DFT results

crystal, space group, theory, result
Ba₂La₂Co₄O₁₁, Cmmm, r2SCAN meta-GGA, density 6.62 g/cm3; formation energy ΔEcp relative to the most competing phases 33 meV atom⁻¹; cohesive energy Ec 5.56 eV per atom
Ta₃W₂Si₃B, P6₃/mcm, r2SCAN meta-GGA, density 13.24 g/cm3; formation energy ΔEcp relative to the most competing phases 35 meV atom⁻¹; cohesive energy Ec 7.17 eV per atom; electronic DOS g(EF) 0.53 per eV per atom
Ba₂Ni₂O₅, Fdd2, DFT (PBEsol), density 5.98 g/cm3
LiGdPb, P63mc, r2SCAN meta-GGA, density 8.40 g/cm3; formation energy ΔEcp relative to the most competing phases -74 meV atom⁻¹; cohesive energy Ec 3.44 eV per atom; electronic DOS g(EF) 0.13 per eV per atom
Co2HCl3, P6322, r2SCAN+U, density 2.23 g/cm3; formation energy ΔEcp relative to the most competing phases 181 meV atom⁻¹
K₂LiBi, P6₃/mmc, DFT (PBE), density 3.29 g/cm3; formation energy ΔEcp relative to the most competing phases 26 meV atom⁻¹; cohesive energy Ec 1.88 eV per atom
Cs₂NaMoF₆, P-6m2, r2SCAN meta-GGA, density 4.56 g/cm3; formation energy ΔEcp relative to the most competing phases 87 meV atom⁻¹; cohesive energy Ec 4.20 eV per atom
CsRbSe, P4/nmm, DFT (PBE), density 3.44 g/cm3; formation energy ΔEcp relative to the most competing phases 3 meV atom⁻¹; cohesive energy Ec 2.44 eV per atom